| compound | space group | system | theory | remark | result |
|---|---|---|---|---|---|
| gallium phosphide | - | Zn(Ga)-Zn(Ga), charge -1, spin 1/2, about C2v symmetry, nucleus: Ga with 4 P at 2.34 to 2.37 Å, 4.5 Å from the atom with the most spin, mean of 4 alike | r²SCAN on HSE06 geometries | probably depends on the cell's size | net spin on the atom (in its Voronoi cell) -0.001 electrons |
| ordered Hf0.5Zr0.5O2 | Pc, #7 | W(Hf)-Si(Hf), polar orthorhombic phase, Hf and Zr in alternate (001) planes, charge +1, spin 1/2, about C1 symmetry, nucleus: Si with 4 O at 1.64 to 1.69 Å, part of the defect, 4.15 Å from the atom with the most spin | PBEsol on HSE06 geometries | - | net spin on the atom (in its Voronoi cell) 0.000 electrons |
| A-type lanthana | - | N(O)-N(O), charge +1, spin 1/2, on the O site with 6 La at a mean 2.73 Å and the O site with 4 La at a mean 2.39 Å, about Cs symmetry, nucleus: La with 6 O at 2.35 to 2.78 Å and 1 N at 2.65 Å, 2.65 Å from the atom with the most spin | r²SCAN on HSE06 geometries | this charge is never the stable one | net spin on the atom (in its Voronoi cell) 0.022 electrons |
| monoclinic hafnia | - | N(i)-Ti(Hf), charge 0, spin 1/2, about C1 symmetry, nucleus: O with 1 Ti at 2.04 Å and 2 Hf at 2.04 Å, 2.61 Å from the atom with the most spin | r²SCAN on HSE06 geometries | this charge is never the stable one | net spin on the atom (in its Voronoi cell) 0.025 electrons |
| 4H-silicon carbide | - | Au(Si), 4H polytype, charge +1, spin 1, on the hexagonal site of Si, about Cs symmetry, nucleus: Au with 4 C at 2.09 to 2.14 Å, part of the defect, 2.14 Å from the atom with the most spin | DFT-HSE06 | the ground state is unsure | net spin on the atom (in its Voronoi cell) 0.377 electrons; net s spin on the atom (in its PAW sphere) -0.015 electrons; net p spin on the atom (in its PAW sphere) 0.177 electrons; net d spin on the atom (in its PAW sphere) 0.194 electrons |
| gallium nitride | - | v(N)-Mn(Ga), charge +3, spin 2, about Cs symmetry, nucleus: Mn with 3 N at 1.88 to 1.91 Å, part of the defect and with the most spin | DFT-HSE06 | - | net spin on the atom (in its Voronoi cell) 3.905 electrons; net s spin on the atom (in its PAW sphere) 0.061 electrons; net p spin on the atom (in its PAW sphere) 0.043 electrons; net d spin on the atom (in its PAW sphere) 3.622 electrons |
| cubic yttria | - | Bi(Y), charge -3, spin 1/2, on the Y site with 6 O at a mean 2.28 Å, about C1 symmetry, nucleus: Y with 6 O at 2.13 to 2.48 Å, 3.28 Å from the atom with the most spin | DD-PBE0 on HSE06 geometries | this charge is never the stable one | net spin on the atom (in its Voronoi cell) 0.083 electrons |
| h-BN | P63/mmc | Al on B's site next to B on N's site, at the measured lattice, charge +1, spin 1/2, about Cs symmetry, nucleus: Al with 3 N at 1.77 to 1.99 Å, part of the defect, 2.19 Å from the atom with the most spin | DD-PBE0 on HSE06 geometries | - | net spin on the atom (in its Voronoi cell) 0.129 electrons |
| zinc-blende Si0.5Ge0.5 | - | Ni(Si), an ordered alloy, charge -2, spin 1, about C3v symmetry, nucleus: Si with 4 Ge at 2.40 Å, 7.84 Å from the atom with the most spin, mean of 6 alike | DFT-HSE06 | - | net spin on the atom (in its Voronoi cell) 0.009 electrons; net s spin on the atom (in its PAW sphere) 0.001 electrons; net p spin on the atom (in its PAW sphere) 0.003 electrons |
| diamond cubic Si | Fd-3m | Au on Si's site next to interstitial vanadium (V, which isn't a vacancy), charge +1, spin 1/2, about C2v symmetry, nucleus: V with 9 Si at 2.43 to 2.77 Å and 1 Au at 2.75 Å, part of the defect and with the most spin | DD-PBE0 on HSE06 geometries | the ground state is unsure; may be spin-contaminated | net spin on the atom (in its Voronoi cell) 1.799 electrons |
| monoclinic zirconium dioxide | - | v(O)-Ga(Zr), charge -2, spin 1/2, on the O site with 3 Zr at a mean 2.09 Å, about C1 symmetry, nucleus: Zr with 7 O at 2.09 to 2.27 Å, 3.36 Å from the atom with the most spin | DFT-HSE06 | - | net spin on the atom (in its Voronoi cell) 0.084 electrons; net s spin on the atom (in its PAW sphere) 0.006 electrons; net d spin on the atom (in its PAW sphere) 0.055 electrons |
| HfSiO4 | I41/amd | Fe on Hf's site, charge -1, spin 5/2, about D2d symmetry, nucleus: Si with 4 O at 1.61 to 1.64 Å, 2.99 Å from the atom with the most spin, mean of 2 alike | DFT-HSE06 | - | net spin on the atom (in its Voronoi cell) 0.001 electrons; net s spin on the atom (in its PAW sphere) -0.001 electrons |
| β-Si3N4 | P63/m | Si on N's site next to Si on N's site, charge +1, spin 1/2, on the N site with 3 Si at a mean 1.73 Å and the N site with 3 Si at a mean 1.73 Å, about C3 symmetry, nucleus: Si with 4 Si at 2.20 to 2.43 Å, part of the defect and with the most spin | DD-PBE0 on HSE06 geometries | this charge is never the stable one | net spin on the atom (in its Voronoi cell) 0.326 electrons |
| diamond (carbon) | - | Os(C), charge -1, spin 1/2, about C3v symmetry, nucleus: C with 4 C at 1.49 to 1.56 Å, 2.7 Å from the atom with the most spin, mean of 3 alike | r²SCAN on HSE06 geometries | - | net spin on the atom (in its Voronoi cell) 0.018 electrons |
| monoclinic gallium(III) oxide | - | S(O)-Fe(Ga), charge +2, spin 5/2, on the O site with 3 Ga at a mean 1.91 Å and the Ga site with 6 O at a mean 2.00 Å, about C1 symmetry, nucleus: Fe with 5 O at 1.94 to 2.10 Å and 1 S at 2.63 Å, part of the defect and with the most spin | DD-PBE0 on HSE06 geometries | - | net spin on the atom (in its Voronoi cell) 4.270 electrons |
| tetragonal rutile tin dioxide | - | Ca(Sn), charge 0, spin 1, about C2v symmetry, nucleus: Sn with 6 O at 2.00 to 2.13 Å, 2.13 Å from the atom with the most spin, mean of 2 alike | DFT-HSE06 | - | net spin on the atom (in its Voronoi cell) -0.006 electrons; net s spin on the atom (in its PAW sphere) -0.004 electrons; net p spin on the atom (in its PAW sphere) -0.007 electrons; net d spin on the atom (in its PAW sphere) -0.002 electrons; net f spin on the atom (in its PAW sphere) 0.001 electrons |